Calculated properties

With r²SCAN with spin-orbit coupling, by independent particles and with the shift to HSE06's gap, at long wavelengths, we obtain for triclinic BiZn2VO6 (space group P-1) (gap: HSE06, wavelength: 589, thickness: 500) a static refractive index (independent-particle approximation with spin-orbit coupling) of 2.15 and a long-wavelength birefringence in the independent-particle approximation with spin-orbit coupling of 0.058.

With r²SCAN with spin-orbit coupling, by independent particles and with the shift to HSE06's gap, at long wavelengths, we obtain for monoclinic Pb4(CO3)Br6·H2O (space group P21/m) (gap: HSE06, wavelength: 589, thickness: 500) a static refractive index (independent-particle approximation with spin-orbit coupling) of 2.31 and a long-wavelength birefringence in the independent-particle approximation with spin-orbit coupling of 0.076.

Calculations on monoclinic Ag2HgGeSe2S2 (space group C2) (gap: HSE06, wavelength: 589, thickness: 500) with r²SCAN with spin-orbit coupling, by independent particles and with the shift to HSE06's gap, at long wavelengths yield a static refractive index (independent-particle approximation with spin-orbit coupling) of 2.84 and a long-wavelength birefringence in the independent-particle approximation with spin-orbit coupling of 0.050.

With r²SCAN with spin-orbit coupling, by independent particles and with the shift to G0W0's gap, at long wavelengths, we obtain for Zn2Si2SbAs3 (space group C2) (gap: G0W0, wavelength: 589, thickness: 500) a static refractive index (independent-particle approximation with spin-orbit coupling) of 3.32 and a long-wavelength birefringence in the independent-particle approximation with spin-orbit coupling of 0.085.

With r²SCAN with spin-orbit coupling, by independent particles and with the shift to HSE06's gap, at long wavelengths, we obtain for cubic Pb7ZnTi8O24 (space group Pm-3m) (gap: HSE06, wavelength: 589, thickness: 500) a static refractive index (independent-particle approximation with spin-orbit coupling) of 2.65 and a long-wavelength birefringence in the independent-particle approximation with spin-orbit coupling of 0.000.